Task: estimate the harmonic transition-state theory on r²SCAN+rVV10//rev-vdW-DF2 result for the reaction CCHCHCCHO* → CHCCHCHC* + O* on Rh(211) (remark: the same calculation in rev-vdW-DF2 missed its lab check on barriers; the slab's lower magnetic state isn't used).
Answer: log10 of the forward rate constant in s⁻¹ at 200 °C 3.9, log10 of the forward rate constant in s⁻¹ at 300 °C 5.5, log10 of the forward rate constant in s⁻¹ at 400 °C 6.6 and 300 °C reverse rate constant per site at unit coverages, log10(k/s⁻¹) 2.0

Task: estimate the rev-vdW-DF2 result for HCOO adsorbed on Mo(110) precovered with 5.3 Cl per nm² (1.12 nm² cell) (remark: the layer rearranges into a higher form than its reference, and a lower one may exist).
Answer: q_Bader(ads) -0.68 e, ΔΦ_ads -0.21 eV and largest harmonic frequency of the adsorbed species 2984 cm⁻¹